When In on the C site in AlCTi2 (P6_3/mmc) is calculated with DFT (r2SCAN) (remark: not checked against measurements), the dissolution energy of In with bulk In and diamond as reference states is 8.07 eV.
When Pd_i in amorphous HfO2 (charge state 0, averaged over the lowest-energy site in each cell) is calculated with HSE06 on r2SCAN geometries (remark: not checked against measurements; a learned potential made the glass; the glass settled further in some cells), the dissolution energy with respect to a free Pd atom is -1.54 eV.